Calculated properties

At the DFT-PBEsol level, Co1 Ni1 Rh1 Ti1 in Pmmm, #47 shows a calculated E_gap of 0.0 eV.

According to rev-vdW-DF2, Ag1 Rh2 Y3 in P4/mmm, #123 (on the lattice of Sc3Rh2Ag) has an electronic DOS in a window of about ±0.2 eV centered on the Fermi energy of 0.572 states/eV per atom.

According to PET-OMat-S (machine-learned potential), Ce1 Ge1 Li1 in P6_3/mmc, #194 has a softest optical mode frequency at q = 0 (negative if unstable) of 24.66 cm^-1.

According to DFT-PBEsol, Ag1 Ru1 Si2 Sr2 in P-4m2, #115 has an average volume per atom of 23 Å³ per atom.

At the BLYP level, Hf1 La4 in R-3m, #166 (at 2 GPa) shows an electronic DOS in a window of about ±0.2 eV centered on the Fermi energy of 1.500 states/eV per atom.

At the DFT-HSE06 level, AgCd2GaS4 in Pmn21 shows a calculated E_gap of 2.2 eV. As measured, it has an optical gap of 2.15 eV (orthorhombic, 300 K).

According to HSEsol, LaCu2Sn3 in P6/mmm (remark: doubtful) has an electronic DOS in a window of about ±0.2 eV centered on the Fermi energy of 0.362 states/eV per atom.

According to DFT-HSE06, Ag2 S3 Sc2 Se1 in C2, #5 (-1% biaxial strain in the (001) plane) has a calculated E_gap of 2.7 eV.

According to SCAN, LaAgCdSb2 in P3m1 has a formation energy per atom of -0.6 eV per atom.

At the DFT (LDA) level, Be4 Se1 Te3 in Amm2, #38 (+3% biaxial strain in the (010) plane, other dimensions held) shows a calculated smallest direct gap of 2.006 eV.

At the DFT-PBEsol level, Ag2 Cd1 Si1 Te4 in I-42m, #121 shows an elastic stiffness c33 of 59.79 GPa, an elastic stiffness c44 of 20.81 GPa, a νH of 0.359, a polycrystalline longitudinal sound velocity of 3.407 km s⁻¹, a transverse wave speed cT in a polycrystalline solid of 1.598 km s⁻¹ and an elastic-constant Debye temperature TD of 171.4 K.

At the DFT (LDA) level, PtTe2 in P-3m1 (-0.5% uniaxial strain along [11-20]) shows a softest optical mode frequency at q = 0 (negative if unstable) of 102.2 cm^-1.